First-principles data

Formula, Symmetry, Functional, Remark, Result
TlLi2NaF6, "R3, no. 146", r2SCAN meta-GGA, -, mean electron mass 0.78 m_e
Ce2PbRb2S6, "C2/m, no. 12", r²SCAN+rVV10, -, nearest neighbours (Ce–S) 2.73 Å; nearest neighbours (Pb–S) 2.95 Å; nearest neighbours (Rb–S) 3.33 Å
GaLa3Se2, "Immm, no. 71", r²SCAN+rVV10, -, nearest neighbours (La–Ga) 3.07 Å; nearest neighbours (La–Se) 3.07 Å
NdK2P5O15, "Cc, no. 9", r2SCAN meta-GGA, 4f levels left out, energy above hull 5 meV/atom; density 3.16 g/cm³
NbCoRa2O6, "I4/mmm, no. 139", r²SCAN+U, -, Curie Weiss temperature -79 K
AlPt2Pa, "P6_3/mmc, no. 194", r2SCAN meta-GGA, -, states at the Fermi level 0.67 per eV per atom
InAuPt6, "P4/mmm, no. 123", r2SCAN meta-GGA, -, nearest neighbours (Pt–Au) 2.82 Å; nearest neighbours (Pt–In) 2.82 Å; nearest neighbours (Pt–Pt) 2.82 Å
MgYbK2P2, "P-4m2, no. 115", r²SCAN with spin–orbit coupling, -, valence spin splitting 43 meV; conduction spin splitting 0.00 meV
Al2Pt4ScY, "P-6m2, no. 187", r2SCAN meta-GGA, -, field gradient Vzz (Al) 3.06 ×10²¹ V/m²; field gradient's asymmetry (Al) 0.00; quadrupole coupling size (Al) 10.8 MHz; highest NQR line (Al) 3.25 MHz
URu2Al10, Cmcm, r2SCAN meta-GGA, -, nearest neighbours (Ru–Al) 2.56 Å; nearest neighbours (Al–Al) 2.63 Å; nearest neighbours (U–Al) 3.15 Å
In3Nb4Y2C3, "C2/c, no. 15", r2SCAN meta-GGA, -, plasma frequency 2.16 eV; rms Fermi velocity 2.69 ×10⁵ m/s; resistivity times mean free path 30.6 ×10⁻¹⁶ Ω m²; lowest plasma frequency 1.77 eV; highest plasma frequency 2.52 eV; resistivity times mean free path along best axis 23.6 ×10⁻¹⁶ Ω m²
AuYS2, "Pnma, no. 62", r2SCAN meta-GGA, -, mean electron mass 0.87 m_e
Al2Au2Se3S, "C2, no. 5", r2SCAN meta-GGA, -, bulk over shear modulus 2.12; longitudinal sound speed 2.91 km/s; transverse sound speed 1.57 km/s; mean sound speed 1.75 km/s; Debye temperature 182 K; minimum lattice thermal conductivity 0.41 W/(m K)
RuRbCs2O4, "C2, no. 5", r2SCAN meta-GGA, -, mean Bader charge (Cs) 0.85 e; mean Bader charge (Rb) 0.85 e; mean Bader charge (Ru) 1.78 e; mean Bader charge (O) -1.08 e
InZn2Pt4Hf, "P4/mmm, no. 123", r2SCAN meta-GGA, -, quadrupole coupling size (In) 57.2 MHz; highest NQR line (In) 9.53 MHz
Sc3Fe, Cmcm, r2SCAN meta-GGA, -, states at the Fermi level 0.74 per eV per atom